aqueous cleavage of the Ge-Ge bond of GeH2-Ge on an edge of a ten-atom cage cut from germanium and capped with H, as on a (100) face (a cluster model of germanium) by F⁻, 3 extra explicit H2O, [etchant] = 1 M, direct route, no adduct
functional: r2SCAN-D4/SMD//B3LYP-D4
remark: this method missed its lab check; no saddle was found, so a constrained structure stands in for it
Gibbs free energy of the first transition state (Ge-F bond formation and Ge-Ge bond cleavage) relative to the separated reactants at 25 °C: 136.4 kJ mol⁻¹
ΔG(separated reactants → transition state 2) for forming the Ge–O bond at 25 °C: 139.3 kJ mol⁻¹

the aqueous cleavage of the Zn-O bond of Zn(OH)(H2O)2-OZn(OH)(H2O)2 (a cluster model of an oxide of In, Ga, Zn or Sn, such as IGZO or ITO) by HO2⁻ (keeping its O-O bond), 3 further explicit waters, etchant at 1 mol/L, a path on which the metal first binds the new group
functional: r2SCAN-D4/SMD//B3LYP-D4
remark: this method missed its lab check; in ωB97M-V/SMD it lies below a neighboring minimum, so is no barrier from that side; includes the metal's uptake of water; the metal may hold too few waters; forms with a further bridge, which can be much lower, were left out
Gibbs free energy of the first transition state (Zn-O bond formation and H transfer) relative to the separated reactants at 25 °C: -44.4 kJ mol⁻¹

the aqueous cleavage of the Si-O bond of SiF3-OAl(OH)3⁻ (a cluster model of a silicate of Al) by OH⁻, 3 further explicit waters, etchant at 1 mol/L, associative path
functional: ωB97M-V/SMD//B3LYP-D4
remark: this method missed its lab check; in ωB97M-V/SMD it lies below a neighboring minimum, so is no barrier from that side; continuum solvation is poor at so high a charge; includes the metal's uptake of water; the metal may hold too few waters; forms with a further bridge, which can be much lower, were left out
G(TS1) − G(separated reactants) for Si–O formation at 25 °C: 34.9 kJ mol⁻¹
G(TS2, 2 H transfers) − G(separated reactants) at 25 °C: 36.1 kJ mol⁻¹
Gibbs energy of the hydrogen-transfer transition state TS5 referenced to infinitely separated reactants at 25 °C: 4.8 kJ mol⁻¹

aqueous oxidation of the Si-P bond of SiH2(OH)-PH2 (a cluster model of phosphorus-doped silicon) by peracetic acid with HF, 1 mol dm⁻³ preassociated etchant, 3 further water molecules treated explicitly, oxidation in more than one elementary step
functional: ωB97M-V/C-PCM//B3LYP-D4
remark: this method missed its lab check; in ωB97M-V/SMD it lies below a neighboring minimum, so is no barrier from that side
Gibbs free energy of the first transition state (Si-O bond formation and H transfer) relative to the separated reactants at 25 °C: 60.7 kJ mol⁻¹

the aqueous cleavage of the Si-H bond of Si(SiH3)2(OH)-H (a cluster model of silicon) by OH⁻, 3 further explicit waters, etchant at 1 mol/L, associative path
functional: ωB97M-V/C-PCM//B3LYP-D4
remark: this method missed its lab check; no saddle was found, so a constrained structure stands in for it
G(TS1) − G(separated reactants) for Si–O formation at 25 °C: 29.2 kJ mol⁻¹
Gibbs energy at 25 °C of the second transition state, where the silicon–hydrogen bond breaks, referenced to infinitely separated reactants: 31.3 kJ mol⁻¹

NbO(OH)2-NHNbO(OH)2 + H2O2 reaction (aq, Nb–N cleavage, O–O retained, cluster model of oxidized Nb nitride surface), plus 3 explicit H2O, etchant conc. 1 M, route beginning with attachment of the incoming group to the metal
functional: LC-ωPBE-D3(BJ)/SMD//B3LYP-D4
remark: this method missed its lab check; in ωB97M-V/SMD it lies below a neighboring minimum, so is no barrier from that side; includes the metal's uptake of water; the metal may hold too few waters; forms with a further bridge, which can be much lower, were left out
G(TS1) − G(separated reactants) for Nb–O formation at 25 °C: -70.6 kJ mol⁻¹

wet-etch cleavage of the Si-C bond of SiF3-CH2Cl by F⁻ in water (cluster stand-in for an as-deposited or plasma-exposed low-k film), 3 additional explicit water molecules, 1 M etchant, associative mechanism
functional: PBE0-D3(BJ)/SMD//B3LYP-D4
remark: this method missed its lab check; no saddle was found, so a constrained structure stands in for it
G(TS1) − G(separated reactants) for Si–F formation at 25 °C: 31.7 kJ mol⁻¹

the aqueous oxidation of the Ge-H bond of Ge(GeH3)(OH)2-H (a cluster model of germanium) by H2O2, 3 further explicit waters, etchant at 1 mol/L, multistep oxidation
functional: ωB97M-V/C-PCM//B3LYP-D4
remark: this method missed its lab check; in ωB97M-V/SMD it lies below a neighboring minimum, so is no barrier from that side
ΔG(separated reactants → TS1) for Ge-O formation with 2 H transfers at 25 °C: 83.7 kJ mol⁻¹